Calculated properties

## Li4ThGe2 (R-3m), temperature: 300
scattering in proportion to the density of states in r2SCAN with spin-orbit coupling results
S (undoped, T = 300 K, τ⁻¹ ∝ DOS): -9 μV K⁻¹